Calculated properties

Crystal & Symmetry & Case & Functional & Remark & Result \\
\hline
SnSi5N8 & F-43m & - & RPA@r2SCAN & - & E$_{form}$ -0.80 eV atom⁻¹ \\
FeCo3Ni3 & R3m & (11-20) surface, 4.9 Å film & PBEsol+DMFT & - & largest long-lived d-shell local moment in the paramagnetic state 2.698 μ_B; max. instantaneous d moment 2.871 μ_B \\
Ti$_{3}$Cr$_{2}$N$_{5}$ & Immm & - & PET-OMat-S (machine-learned potential) & - & lowest zone-center optical phonon frequency (negative if imaginary) 110.6 cm⁻¹ \\
Ba5As3 & P63/mcm & - & PBEsol & - & E$_{form}$ -1.01 eV atom⁻¹ \\
HfPtSe$_{3}$Te & Pm & - & rev-vdW-DF2 & - & E$_{form}$ -0.72 eV atom⁻¹ \\
tetragonal germanium disulfide & I$\bar{4}$2d & neutral H at an interstitial site ($\mathrm{H_{i}}$), supercell of 30 atoms, under germanium-rich conditions & PBEsol & - & defect formation energy 1.18 eV \\
VMo$_{4}$GeSi$_{2}$(101) surface & I4/mcm & d$_{slab}$ = 4.3 Å & r²SCAN & - & work function Φ 4.45 eV \\
EuPtGe3 & I4mm & (100) surface, 6.7 Å film & PBEsol & - & spin polarization near E$_{F}$ 62.19 %; maximum site-projected spin moment 6.784 μ_B \\
Co$_{2}$Pt & Pnma & - & PBEsol+DMFT & - & largest long-lived d-shell local moment in the paramagnetic state 1.150 μ_B; max. instantaneous d moment 1.756 μ_B; mass enhancement factor 2.811 \\
Sc$_{2}$CoNiGa$_{10}$ & P4/mmm & neutral Sc-on-Ga antisite (ScGa) (next to 2 Co, 7 Ga and 2 Sc), vs. pure elements, 28 atoms/cell & LDA & doubtful: it includes the strain energy of another functional's geometry & defect formation energy -0.19 eV \\
MgPt2In & I4/mmm & - & r²SCAN & - & a 4.188 Å; cell parameter along the c axis 7.518 Å; density ρ 13.33 g/cm^3; nearest-neighbor distance averaged over all atoms 2.814 Å; shortest interatomic distance 2.814 Å \\
Fe$_{4}$Pd$_{4}$Ni(001) surface & I4/mmm & d$_{slab}$ = 7.2 Å & PBEsol & - & work function Φ 4.67 eV \\
PtAu4Ag4 & I4/mmm & (100) surface, 8.5 Å film & HSE06 & doubtful: it includes the strain energy of another functional's geometry & specific surface energy 1.00 J/m^2 \\
GaAl$_{2}$AsSb$_{2}$ & Cm & - & PBEsol & - & theoretical largest E$_{g}$ near the Fermi energy 0.739 eV; theoretical energy gap between occupied and unoccupied states 0.739 eV \\
CdZnSiGeAs$_{4}$ & I$\bar{4}$ & - & HSE06 & - & volume 23.4 A^3/atom \\
LiCuAl$_{2}$Se$_{4}$ & I$\bar{4}$2m & - & PBEsol+U & - & volume 21.9 A^3/atom \\